We ran r2SCAN on Ba2Ni3As4 (Fmmm) and found that its bulk modulus is 43 GPa.

When Zn5Rh4Ni (No. 123) is calculated with r2SCAN, the bulk modulus is 191 GPa.

When C4H10BClN2O (P-1) is calculated with r2SCAN+rVV10, the bulk modulus is 12 GPa.

We ran r2SCAN on La3Ni2Pt7 (R-3m) and found that its bulk modulus is 162 GPa.

We ran r2SCAN on AlCuCa2 (No. 38) and found that its bulk modulus is 36 GPa.

We ran r2SCAN on Zn5PtSc6 (No. 65) and found that its bulk modulus is 91 GPa.

We ran r2SCAN on WMnN2 (No. 57) and found that its bulk modulus is 267 GPa.

When Rh7Mg (No. 225) is calculated with r2SCAN, the bulk modulus is 242 GPa.